First-principles data

crystal, case, theory, remark, "In 1s binding energy shift in the initial-state approximation, relative to the In mean in the pristine film [eV]", "In 1s binding energy shift in the initial-state approximation, relative to the same atom without the defect [eV]"
a-InZnO (In:Zn = 2:1), "In atom (bonded to 6 O; 2.19 Å from the defect) at an O vacancy (charge +2; the missing O was bonded to 3 In; nearest metals In at 2.2 Å, In at 2.4 Å, In at 2.6 Å, In at 3.2 Å and Zn at 3.3 Å)", DFT-r2SCAN, "not checked against measurements; a learned potential made the glass; without the cell's charged background, about 0.2 eV higher per unit of positive charge; with the core hole its sign may differ", 0.09, 0.26
"amorphous mixed oxide of indium, gallium and zinc in the atomic proportions 4:1:1", "In atom (bonded to 6 O; 3.89 Å from the defect) at an O vacancy holding one H (charge -1; as H on metal; the missing O was bonded to 1 In and 2 Ga; nearest metals Zn at 1.7 Å, In at 1.8 Å, In at 2.3 Å, In at 2.4 Å and Ga at 3.5 Å)", DFT-r2SCAN, "not checked against measurements; a learned potential made the glass; metals trap two of the electrons, and in HSE06 such forms are almost never as stable as charge +1; without the cell's charged background, about 0.2 eV higher per unit of positive charge; with the core hole its sign may differ", -0.14, 0.09
"amorphous mixed oxide of indium, gallium and zinc in the atomic proportions 2:1:3", "In atom (bonded to 5 O; to 6 O without the defect; 2.09 Å from the defect) at an O vacancy (charge +2; the missing O was bonded to 1 In, 1 Ga and 2 Zn; nearest metals Zn at 1.8 Å, In at 2.1 Å, Zn at 2.5 Å, Ga at 2.7 Å and Zn at 3.1 Å)", DFT-r2SCAN, "not checked against measurements; a learned potential made the glass; includes a lasting rearrangement of the glass; without the cell's charged background, about 0.2 eV higher per unit of positive charge; with the core hole its sign may differ", 0.16, 0.40
reduced-density amorphous InGaZnO4 (ρ = 5.53 g cm⁻³), "In atom (bonded to 5 O; 3.95 Å from the defect) at an O vacancy (charge +2; the missing O was bonded to 1 In, 1 Ga and 1 Zn; nearest metals Ga at 1.8 Å, Zn at 1.8 Å, In at 2.2 Å, Zn at 2.8 Å and Zn at 3.3 Å)", DFT-r2SCAN, "not checked against measurements; a learned potential made the glass; without the cell's charged background, about 0.2 eV higher per unit of positive charge; with the core hole its sign may differ", -0.36, 0.07
"amorphous mixed oxide of indium, gallium and zinc in the atomic proportions 1:1:2", "In atom (bonded to 6 O; 3.61 Å from the defect) at an O vacancy (charge 0; the missing O was bonded to 1 In, 1 Ga and 2 Zn; nearest metals Zn at 1.6 Å, In at 1.9 Å, Zn at 2.3 Å, Ga at 2.5 Å and Zn at 3.2 Å)", DFT-r2SCAN, not checked against measurements; a learned potential made the glass; it may ionize in a larger cell; includes a lasting rearrangement of the glass; with the core hole its sign may differ, -0.10, 0.06
"amorphous mixed oxide of indium, gallium and zinc in the atomic proportions 5:1:6", "In atom (bonded to 5 O; to 6 O without the defect; 3.27 Å from the defect) at an O vacancy holding two H (charge +2; as one H on metal and a hydroxyl; the missing O was bonded to 2 In and 1 Ga; nearest metals Ga at 1.7 Å, In at 2.1 Å, Zn at 3.2 Å, In at 3.3 Å and Zn at 3.4 Å)", DFT-r2SCAN, "not checked against measurements; a learned potential made the glass; without the cell's charged background, about 0.2 eV higher per unit of positive charge; with the core hole its sign may differ", 0.41, -0.12
"amorphous mixed oxide of indium, gallium and zinc in the atomic proportions 3:1:1", "In atom (bonded to 4 O and 1 H; to 5 O without the defect; 1.97 Å from the defect) at an O vacancy holding one H (charge +1; as H on metal; the missing O was bonded to 2 In and 2 Zn; nearest metals Zn at 1.8 Å, In at 2.2 Å, Zn at 2.6 Å, In at 3.1 Å and Ga at 3.1 Å)", DFT-r2SCAN, "not checked against measurements; a learned potential made the glass; without the cell's charged background, about 0.2 eV higher per unit of positive charge; with the core hole its sign may differ", 0.70, 0.32
"amorphous mixed oxide of indium, gallium and zinc in the atomic proportions 4:2:3", "In atom (bonded to 5 O; 2.68 Å from the defect) at an O vacancy (charge +2; the missing O was bonded to 3 In; nearest metals In at 2.3 Å, In at 2.4 Å, In at 2.7 Å, Ga at 3.0 Å and Zn at 3.1 Å)", DFT-r2SCAN, "not checked against measurements; a learned potential made the glass; includes a lasting rearrangement of the glass; without the cell's charged background, about 0.2 eV higher per unit of positive charge; with the core hole its sign may differ", 0.13, 0.45
amorphous In-Ga-Zn oxide (In:Ga:Zn = 1:2:1), "In atom (with a share of the trapped electrons; neighbours O at 2.06, 2.07, 2.26 and 2.32 Å; nearest metal In at 2.92 Å; 5.35 Å from the defect) at interstitial H (charge -1; as a hydroxyl; nearest metals In at 2.5 Å, In at 2.6 Å, In at 2.6 Å, Ga at 2.9 Å and In at 3.0 Å)", DFT-r2SCAN, "not checked against measurements; a learned potential made the glass; it may ionize in a larger cell; metals trap two of the electrons, and in HSE06 such forms are almost never as stable as charge +1; includes a lasting rearrangement of the glass; without the cell's charged background, about 0.2 eV higher per unit of positive charge; with the core hole its sign may differ", 0.38, 0.17
"amorphous mixed oxide of indium, gallium and zinc in the atomic proportions 10:1:1", "In atom (with a share of the trapped electrons; neighbours O at 2.13, 2.15, 2.18 and 2.59 Å; nearest metal In at 2.91 Å; 4.44 Å from the defect) at interstitial H (charge -1; as a hydroxyl; nearest metals Ga at 2.4 Å, In at 2.4 Å, Zn at 2.6 Å, In at 2.8 Å and In at 3.1 Å)", DFT-r2SCAN, "not checked against measurements; a learned potential made the glass; metals trap two of the electrons, and in HSE06 such forms are almost never as stable as charge +1; includes a lasting rearrangement of the glass; without the cell's charged background, about 0.2 eV higher per unit of positive charge; with the core hole its sign may differ", 0.45, 0.29
a-InGaO (In:Ga = 1:1), "In atom (bonded to 7 O; 3.89 Å from the defect) at interstitial H (charge -1; as H on metal; nearest metals Ga at 1.7 Å, In at 2.0 Å, In at 2.7 Å, Ga at 3.0 Å and In at 3.6 Å)", DFT-r2SCAN, "not checked against measurements; a learned potential made the glass; usually not the lowest form at this charge; without the cell's charged background, about 0.2 eV higher per unit of positive charge; with the core hole its sign may differ", -0.38, -0.18
amorphous In-Ga-Zn oxide (In:Ga:Zn = 5:1:3), "In atom (bonded to 5 O; 3.67 Å from the defect) at an O vacancy holding one H (charge +1; as H on metal; the missing O was bonded to 3 In and 1 Zn; nearest metals In at 2.0 Å, In at 2.2 Å, Zn at 2.2 Å, In at 2.7 Å and In at 3.5 Å)", DFT-r2SCAN, "not checked against measurements; a learned potential made the glass; without the cell's charged background, about 0.2 eV higher per unit of positive charge; with the core hole its sign may differ", -0.26, -0.07
amorphous In-Ga oxide (In:Ga = 3:1), "In atom (bonded to 5 O; 3.52 Å from the defect) at an O vacancy (charge 0; the missing O was bonded to 1 In and 2 Ga; nearest metals Ga at 2.0 Å, In at 2.0 Å, Ga at 2.7 Å, Ga at 3.2 Å and In at 3.5 Å)", DFT-r2SCAN, not checked against measurements; a learned potential made the glass; with the core hole its sign may differ, 0.06, 0.07
amorphous In-Ga oxide (In:Ga = 2:1), "In atom (bonded to 7 O; 2.66 Å from the defect) at an O vacancy holding two H (charge +2; as one H on metal and a hydroxyl; the missing O was bonded to 4 In; nearest metals In at 2.1 Å, In at 2.2 Å, In at 2.3 Å, In at 2.6 Å and In at 3.6 Å)", DFT-r2SCAN, "not checked against measurements; a learned potential made the glass; without the cell's charged background, about 0.2 eV higher per unit of positive charge; with the core hole its sign may differ", -0.12, 0.20
In2O3 in the amorphous phase, "In atom (bonded to 6 O; 2.72 Å from the defect) at interstitial H (charge -1; as a hydroxyl; nearest metals In at 2.6 Å, In at 2.7 Å, In at 3.0 Å, In at 3.2 Å and In at 3.2 Å)", DFT-r2SCAN, "not checked against measurements; a learned potential made the glass; it may ionize in a larger cell; metals trap two of the electrons, and in HSE06 such forms are almost never as stable as charge +1; includes a lasting rearrangement of the glass; without the cell's charged background, about 0.2 eV higher per unit of positive charge; with the core hole its sign may differ", -0.05, 0.14
amorphous In-Zn oxide (In:Zn = 5:1), "In atom (bonded to 6 O; 2.56 Å from the defect) at an O vacancy holding two H (charge +2; as one H on metal and a hydroxyl; the missing O was bonded to 3 In; nearest metals In at 2.1 Å, In at 2.1 Å, In at 2.3 Å, In at 3.4 Å and In at 3.6 Å)", DFT-r2SCAN, "not checked against measurements; a learned potential made the glass; includes a lasting rearrangement of the glass; without the cell's charged background, about 0.2 eV higher per unit of positive charge; with the core hole its sign may differ", -0.27, -0.10
a-InZnO (In:Zn = 1:1), "In atom (with a share of the trapped electrons; neighbours O at 2.08, 2.18, 2.33 and 2.57 Å; nearest metal Zn at 2.82 Å; 3.64 Å from the defect) at interstitial H (charge -1; as a hydroxyl; nearest metals Zn at 2.4 Å, Zn at 2.4 Å, Zn at 2.5 Å, In at 2.7 Å and In at 3.0 Å)", DFT-r2SCAN, "not checked against measurements; a learned potential made the glass; it may ionize in a larger cell; metals trap two of the electrons, and in HSE06 such forms are almost never as stable as charge +1; without the cell's charged background, about 0.2 eV higher per unit of positive charge; with the core hole its sign may differ", 0.11, 0.05
"amorphous mixed oxide of indium, gallium and zinc in the atomic proportions 2:2:1", "In atom (bonded to 5 O; 3.58 Å from the defect) at interstitial H (charge -1; as a hydroxyl; nearest metals In at 2.5 Å, Zn at 2.5 Å, In at 2.9 Å, Zn at 3.0 Å and In at 3.2 Å)", DFT-r2SCAN, "not checked against measurements; a learned potential made the glass; metals trap two of the electrons, and in HSE06 such forms are almost never as stable as charge +1; includes a lasting rearrangement of the glass; without the cell's charged background, about 0.2 eV higher per unit of positive charge; with the core hole its sign may differ", -0.39, -0.18
amorphous In-Ga-Zn oxide (In:Ga:Zn = 3:1:2), "In atom (bonded to 6 O; 2.57 Å from the defect) at interstitial H (charge +1; as a hydroxyl; nearest metals Zn at 2.3 Å, Zn at 2.3 Å, Zn at 2.5 Å, In at 2.6 Å and In at 2.7 Å)", DFT-r2SCAN, "not checked against measurements; a learned potential made the glass; without the cell's charged background, about 0.2 eV higher per unit of positive charge; with the core hole its sign may differ", -0.13, -0.34
"amorphous mixed oxide of indium, gallium and zinc in the atomic proportions 2:1:2", "In atom (bonded to 6 O; 2.80 Å from the defect) at interstitial H (charge -1; as a hydroxyl; nearest metals Zn at 2.4 Å, Ga at 2.5 Å, Ga at 2.6 Å, In at 2.8 Å and Ga at 2.8 Å)", DFT-r2SCAN, "not checked against measurements; a learned potential made the glass; the structure isn't a minimum in HSE06; it may ionize in a larger cell; metals trap two of the electrons, and in HSE06 such forms are almost never as stable as charge +1; includes a lasting rearrangement of the glass; without the cell's charged background, about 0.2 eV higher per unit of positive charge; with the core hole its sign may differ", -0.20, 0.19
"amorphous mixed oxide of indium, gallium and zinc in the atomic proportions 1:3:2", "In atom (bonded to 5 O and 1 H; to 5 O without the defect; 1.82 Å from the defect) at an O vacancy holding one H (charge -1; as H on metal; the missing O was bonded to 1 In and 2 Ga; nearest metals Ga at 1.5 Å, Ga at 1.7 Å, In at 2.7 Å, Zn at 3.1 Å and In at 3.5 Å)", DFT-r2SCAN, "not checked against measurements; a learned potential made the glass; metals trap two of the electrons, and in HSE06 such forms are almost never as stable as charge +1; without the cell's charged background, about 0.2 eV higher per unit of positive charge; with the core hole its sign may differ", 0.03, -0.27